{"compound": "PbCuO2", "space_group": "Cmmm", "method": "LDA+U", "D(E) averaged from about 0.2 eV below to about 0.2 eV above EF [states/eV per atom]": 0.370}